PBEsol gives tetrataenite (FeNi) (+1.5% biaxial strain in the (001) plane, other dimensions held) an average nearest-neighbor distance ⟨d_NN⟩ of 2.508 Å, a shortest Ni–X distance (X in the first shell) of 2.508 Å and a largest Ni–ligand distance in the first coordination shell of 2.520 Å.

PBEsol gives CsCl-type MoTa (+3.6% shear strain between [001] and [110]) an average nearest-neighbor distance ⟨d_NN⟩ of 2.722 Å, a shortest Mo–X distance (X in the first shell) of 2.722 Å and a largest Mo–ligand distance in the first coordination shell of 2.816 Å.

PBE gives Sc₃InN₄ [P-6m2, #187] (+1.5% shear strain between [11-20] and [0001]) an average nearest-neighbor distance ⟨d_NN⟩ of 2.161 Å, a shortest N–X distance (X in the first shell) of 2.161 Å and a largest N–ligand distance in the first coordination shell of 2.406 Å.

PBEsol gives silver tantalate (AgTaO₃) [R-3c, #167] (+4.5% uniaxial strain along [1-100], other dimensions held) an average nearest-neighbor distance ⟨d_NN⟩ of 2.094 Å, a shortest Ag–X distance (X in the first shell) of 2.451 Å and a largest Ag–ligand distance in the first coordination shell of 2.494 Å.

PBE gives InNaK₂As₂ [Ibam, #72] (on the lattice of K2NaGaAs2) an average nearest-neighbor distance ⟨d_NN⟩ of 2.968 Å and an average In-site bond length (4 nearest neighbors) of 2.736 Å.

PBE+D3(BJ) predicts that SnMoSe4 [P21/m] (+3% shear strain between [010] and [100]) has an average nearest-neighbor distance ⟨d_NN⟩ of 2.605 Å, a shortest Sn–X distance (X in the first shell) of 2.653 Å and a largest Sn–ligand distance in the first coordination shell of 2.681 Å.

PBE gives SnFe₂PbO₆ [R3, #146] (+2.25% shear strain between [1-100] and [11-20]) an average nearest-neighbor distance ⟨d_NN⟩ of 2.020 Å, a shortest Pb–X distance (X in the first shell) of 2.447 Å and a largest Pb–ligand distance in the first coordination shell of 2.632 Å.

PBEsol predicts that Ni₂CoFe [R-3m, #166] (-1.5% biaxial strain in the (0001) plane, other dimensions held) has an average nearest-neighbor distance ⟨d_NN⟩ of 2.421 Å, a shortest Ni–X distance (X in the first shell) of 2.421 Å and a largest Ni–ligand distance in the first coordination shell of 2.470 Å.